AgAlTeS in Cc by r2SCAN+rVV10 -> mass density 4.85 g cm⁻³, ΔE vs. competing phases 61 meV atom⁻¹, cohesive energy 3.74 eV atom⁻¹
Cr3 Si4 in I4/mmm by DFT (PBEsol) -> E_form -0.25 eV atom⁻¹